Computed values

When an O atom (bonded to 2 In and 2 Zn at 2.02 to 2.19 Å) in amorphous In-Ga-Zn oxide (In:Ga:Zn = 5:1:6) (defect-free, quenched sample 1) is calculated with HSE06 on r2SCAN geometries (remark: such values missed their lab check; a learned potential made the glass), the ¹⁷O quadrupole coupling constant (C_Q) is 2.44 MHz. When an O atom (bonded to 2 In and 2 Zn at 1.95 to 2.22 Å) in amorphous In-Ga-Zn-O (In:Ga:Zn = 3:1:2) (defect-free, quenched sample 6) is calculated with HSE06 on r2SCAN geometries (remark: such values missed their lab check; a learned potential made the glass; the sign means little, as η is near 1), the ¹⁷O quadrupole coupling constant (C_Q) is -1.75 MHz. When an O atom (bonded to 2 In, 1 Ga and 1 Zn; 3.88 Å from the defect) at an O vacancy holding one H (charge +1; as H on metal; the missing O was bonded to 2 In and 1 Ga; nearest metals Ga at 2.0 Å, In at 2.1 Å, In at 2.7 Å, Ga at 3.0 Å and Zn at 3.3 Å) in InGaZnO4 (amorphous, low density, 5.53 g/cm³) is calculated with r2SCAN meta-GGA (remark: such values missed their lab check; a learned potential made the glass), the ¹⁷O quadrupole coupling constant (C_Q) is 2.56 MHz and the quadrupolar asymmetry parameter η_Q is 0.59. When an O atom (bonded to 3 In; 3.07 Å from the defect) at interstitial H (charge +1; as a hydroxyl; nearest metals In at 2.7 Å, In at 2.8 Å, In at 2.9 Å, In at 3.0 Å and In at 3.1 Å) in amorphous In-Ga-Zn-O (In:Ga:Zn = 4:1:1) is calculated with HSE06 on r2SCAN geometries (remark: such values missed their lab check; a learned potential made the glass; includes a lasting rearrangement of the glass), the ¹⁷O quadrupole coupling constant (C_Q) is 5.39 MHz. We ran r2SCAN meta-GGA on an O atom (bonded to 2 Ga and 1 Zn; 3.20 Å from the defect) at interstitial H (charge +1; as a hydroxyl; nearest metals Zn at 2.4 Å, In at 2.5 Å, Zn at 2.6 Å, In at 2.7 Å and Ga at 3.0 Å) in amorphous In-Ga-Zn-O (In:Ga:Zn = 4:2:3) (remark: such values missed their lab check; a learned potential made the glass) and found that its ¹⁷O quadrupole coupling constant (C_Q) is 5.87 MHz and its quadrupolar asymmetry parameter η_Q is 0.43. We ran HSE06 on r2SCAN geometries on an O atom (bonded to 1 In and 2 Ga; 2.57 Å from the defect) at interstitial H (charge -1; as a hydroxyl; nearest metals Ga at 2.4 Å, Ga at 2.5 Å, Ga at 2.5 Å, Ga at 2.8 Å and In at 2.9 Å) in amorphous InGaO_x (In/Ga = 1/1) (remark: such values missed their lab check; a learned potential made the glass; it may ionize in a larger cell; metals trap two of the electrons, and in HSE06 such forms are almost never as stable as charge +1; includes a lasting rearrangement of the glass) and found that its ¹⁷O quadrupole coupling constant (C_Q) is -3.22 MHz. When an O atom (bonded to 2 In and 2 Zn; 3.98 Å from the defect) at an O vacancy (charge +2; the missing O was bonded to 4 In; nearest metals In at 2.2 Å, In at 2.5 Å, In at 2.6 Å, In at 2.6 Å and Zn at 2.9 Å) in amorphous In-Zn oxide (In:Zn = 1:3) is calculated with LAK on r2SCAN geometries (remark: such values missed their lab check; a learned potential made the glass), the ¹⁷O quadrupole coupling constant (C_Q) is 2.84 MHz. When an O atom (bonded to 2 In and 1 Ga at 1.83 to 2.15 Å) in amorphous In-Ga-Zn oxide (In:Ga:Zn = 2:1:1) (defect-free, quenched sample 7) is calculated with r2SCAN with semicore states (remark: such values missed their lab check; a learned potential made the glass), the ¹⁷O quadrupole coupling constant (C_Q) is 4.59 MHz. We ran HSE06 on r2SCAN geometries on an O atom (bonded to 1 In and 2 Ga at 1.82 to 2.09 Å) in amorphous In-Ga-Zn-O (In:Ga:Zn = 1:3:2) (defect-free, quenched sample 2) (remark: such values missed their lab check; a learned potential made the glass) and found that its ¹⁷O quadrupole coupling constant (C_Q) is 4.75 MHz. When an O atom (bonded to 2 Ga and 1 Zn; 3.14 Å from the defect) at an O vacancy holding two H (charge +2; as one H on metal and a hydroxyl; the missing O was bonded to 1 In and 3 Zn; nearest metals Zn at 1.9 Å, Zn at 2.0 Å, Zn at 2.4 Å, In at 2.6 Å and Ga at 3.1 Å) in amorphous In-Ga-Zn oxide (In:Ga:Zn = 1:1:4) is calculated with r2SCAN meta-GGA (remark: such values missed their lab check; a learned potential made the glass), the ¹⁷O quadrupole coupling constant (C_Q) is 5.53 MHz and the quadrupolar asymmetry parameter η_Q is 0.55. We ran LAK on r2SCAN geometries on an O atom (bonded to 1 In and 2 Zn; to 1 In and 3 Zn without the defect; 3.70 Å from the defect) at interstitial H (charge -1; as a hydroxyl; nearest metals Zn at 2.7 Å, In at 2.7 Å, In at 2.8 Å, Zn at 2.8 Å and In at 3.0 Å) in amorphous InZnO_x (In/Zn = 1/1) (remark: such values missed their lab check; a learned potential made the glass; it may ionize in a larger cell; metals trap two of the electrons, and in HSE06 such forms are almost never as stable as charge +1; includes a lasting rearrangement of the glass) and found that its ¹⁷O quadrupole coupling constant (C_Q) is 3.28 MHz. We ran r2SCAN meta-GGA on an O atom (bonded to 3 In and 1 Zn; 3.95 Å from the defect) at an O vacancy (charge 0; the missing O was bonded to 2 In and 1 Zn; nearest metals In at 1.7 Å, In at 1.9 Å, Zn at 2.1 Å, In at 3.4 Å and In at 3.5 Å) in amorphous In-Ga-Zn-O (In:Ga:Zn = 10:1:1) (remark: such values missed their lab check; a learned potential made the glass; it may ionize in a larger cell) and found that its ¹⁷O quadrupole coupling constant (C_Q) is -1.55 MHz and its quadrupolar asymmetry parameter η_Q is 0.77. When an O atom (bonded to 1 Ga and 2 Zn at 1.79 to 1.96 Å) in amorphous GaZnO_x (Ga/Zn = 1/5) (defect-free, quenched sample 2) is calculated with HSE06 on r2SCAN geometries (remark: such values missed their lab check; a learned potential made the glass), the ¹⁷O quadrupole coupling constant (C_Q) is -4.77 MHz. We ran HSE06 on r2SCAN geometries on an O atom (bonded to 3 Ga at 1.85 to 2.01 Å) (the higher in coupling of 2 such) in amorphous form of Ga2O3 (defect-free, quenched sample 4) (remark: such values missed their lab check; a learned potential made the glass) and found that its ¹⁷O quadrupole coupling constant (C_Q) is 4.48 MHz. We ran LAK on r2SCAN geometries on an O atom (bonded to 4 In at 2.14 to 2.47 Å) in amorphous In-Ga-Zn oxide (In:Ga:Zn = 5:1:3) (defect-free, quenched sample 4) (remark: such values missed their lab check; a learned potential made the glass) and found that its ¹⁷O quadrupole coupling constant (C_Q) is -3.30 MHz. When an O atom (of a hydroxyl; neighbours Zn at 2.05 Å (which has 4 O), Zn at 2.05 Å (4 O), Ga at 2.19 Å (5 O); H at 0.977 Å; 0.98 Å from the defect) at interstitial H (charge +1; as a hydroxyl; nearest metals Zn at 2.4 Å, Zn at 2.4 Å, Zn at 2.5 Å, Ga at 2.6 Å and Ga at 2.7 Å) in amorphous GaZnO_x (Ga/Zn = 1/1) is calculated with r2SCAN meta-GGA (remark: such values missed their lab check; a learned potential made the glass; includes a lasting rearrangement of the glass), the ¹⁷O quadrupole coupling constant (C_Q) is -5.29 MHz and the quadrupolar asymmetry parameter η_Q is 0.49. We ran LAK on r2SCAN geometries on an O atom (neighbours In at 2.00 Å (which has 6 O), In at 2.10 Å (6 O), In at 2.10 Å (5 O); 3.4 Å from the defect) at an O vacancy (charge 0; the missing O was bonded to 2 In and 2 Zn; nearest metals Zn at 1.6 Å, In at 1.7 Å, In at 2.4 Å, Zn at 2.4 Å and Zn at 3.7 Å) in amorphous In-Ga-Zn oxide (In:Ga:Zn = 2:1:3) (remark: such values missed their lab check; a learned potential made the glass) and found that its ¹⁷O quadrupole coupling constant (C_Q) is 4.54 MHz and its quadrupolar asymmetry parameter η_Q is 0.39. When an O atom (bonded to 1 In and 3 Zn; 2.82 Å from the defect) at an O vacancy holding one H (charge +1; as H on metal; the missing O was bonded to 2 In and 2 Zn; nearest metals In at 2.1 Å, Zn at 2.2 Å, Zn at 2.6 Å, In at 2.6 Å and Zn at 3.3 Å) in amorphous In-Zn oxide (In:Zn = 2:1) is calculated with HSE06 on r2SCAN geometries (remark: such values missed their lab check; a learned potential made the glass), the ¹⁷O quadrupole coupling constant (C_Q) is -2.62 MHz. When an O atom (bonded to 1 In and 2 Zn; to 2 In and 1 Zn without the defect; 2.83 Å from the defect) at an O vacancy holding two H (charge 0; as two H on metals; the missing O was bonded to 1 In, 1 Ga and 2 Zn; nearest metals Zn at 2.0 Å, Zn at 2.0 Å, Ga at 2.5 Å, In at 2.8 Å and Zn at 3.1 Å) in amorphous In-Ga-Zn oxide (In:Ga:Zn = 2:1:2) is calculated with r2SCAN meta-GGA (remark: such values missed their lab check; a learned potential made the glass; includes a lasting rearrangement of the glass), the ¹⁷O quadrupole coupling constant (C_Q) is 3.61 MHz and the quadrupolar asymmetry parameter η_Q is 0.79. We ran HSE06 on r2SCAN geometries on an O atom (bonded to 3 In and 1 Ga at 1.98 to 2.29 Å) in amorphous InGaO_x (In/Ga = 3/1) (defect-free, quenched sample 3) (remark: such values missed their lab check; a learned potential made the glass) and found that its ¹⁷O quadrupole coupling constant (C_Q) is -2.01 MHz. When an O atom (bonded to 1 Ga and 2 Zn; 2.73 Å from the defect) at an O vacancy holding one H (charge -1; as H on metal; the missing O was bonded to 2 Ga and 2 Zn; nearest metals Ga at 1.8 Å, Ga at 2.2 Å, Zn at 2.4 Å, Zn at 2.6 Å and Zn at 2.9 Å) in amorphous In-Ga-Zn-O (In:Ga:Zn = 1:3:6) is calculated with r2SCAN meta-GGA (remark: such values missed their lab check; a learned potential made the glass; metals trap two of the electrons, and in HSE06 such forms are almost never as stable as charge +1), the ¹⁷O quadrupole coupling constant (C_Q) is 5.51 MHz and the quadrupolar asymmetry parameter η_Q is 0.34. We ran r2SCAN meta-GGA on an O atom (bonded to 2 Ga and 1 Zn; 3.00 Å from the defect) at an O vacancy (charge +2; the missing O was bonded to 1 In, 1 Ga and 1 Zn; nearest metals Zn at 2.1 Å, Ga at 2.7 Å, In at 2.9 Å, Zn at 3.4 Å and Ga at 3.5 Å) in amorphous In-Ga-Zn-O (In:Ga:Zn = 1:2:1) (remark: such values missed their lab check; a learned potential made the glass; includes a lasting rearrangement of the glass) and found that its ¹⁷O quadrupole coupling constant (C_Q) is -3.83 MHz and its quadrupolar asymmetry parameter η_Q is 0.63. We ran LAK on r2SCAN geometries on an O atom (bonded to 1 In and 2 Ga; 2.40 Å from the defect) at an O vacancy (charge 0; the missing O was bonded to 1 In and 2 Ga; nearest metals Ga at 1.5 Å, Ga at 1.5 Å, In at 2.3 Å, Ga at 2.7 Å and Ga at 3.5 Å) in amorphous In-Ga-Zn-O (In:Ga:Zn = 2:3:1) (remark: such values missed their lab check; a learned potential made the glass) and found that its ¹⁷O quadrupole coupling constant (C_Q) is 5.19 MHz. We ran HSE06 on r2SCAN geometries on an O atom (bonded to 3 In; 2.07 Å from the defect) at interstitial H (charge +1; as a hydroxyl; nearest metals In at 2.6 Å, In at 2.7 Å, Zn at 2.9 Å, In at 2.9 Å and In at 3.1 Å) in amorphous In-Ga-Zn-O (In:Ga:Zn = 3:1:1) (remark: such values missed their lab check; a learned potential made the glass) and found that its ¹⁷O quadrupole coupling constant (C_Q) is 5.65 MHz.